Simulation summary

ensemble Monte Carlo (on r2SCAN's valleys corrected by HSE06) gives Zn₂CaTe₃ (Cc, No. 9) an electron v_avg from x = 0 to 50 nm under an applied field of 100 kV/cm of 2.11 10⁷ cm/s and an electron drift velocity vd at E = 100 kV/cm of 0.63 10⁷ cm/s.
r²SCAN predicts that ordered Mg₀.₄Cd₀.₂Zn₀.₄S (I4̄m2, No. 119) has an E_form of -1.20 eV/atom.